Calculated properties

crystal; symmetry; functional; result
NbMn2; P63/mmc; optB86b-vdW; "spin moment of Nb 0.01 μB; spin moment of Mn 0.71 μB"
intermetallic NbCo3; P63mc; revPBE; "spin moment of Nb 0.34 μB; spin moment of Co 1.51 μB"
A15 Nb3Au; -; vdW-DF3-opt2; spin moment of Nb 0.00 μB
lacunar spinel GaNb4S8; -; optB88-vdW; spin moment of Nb 0.00 μB
hexagonal Laves phase NbFe2; -; revPBE; "spin moment of Nb 0.14 μB; spin moment of Fe 1.77 μB"
C15 NbCr2; Fd-3m; vdW-DF3-opt2; "spin moment of Nb 0.00 μB; spin moment of Cr 0.00 μB"
C15 NbCo2; -; r2SCAN+D4; "spin moment of Nb 0.29 μB; spin moment of Co 1.59 μB"
A15 Nb3Al; Pm-3n; vdW-DF-cx; spin moment of Nb 0.00 μB
niobium iron antimonide NbFeSb; F-43m; vdW-DF2; "spin moment of Nb 0.00 μB; spin moment of Fe 0.00 μB"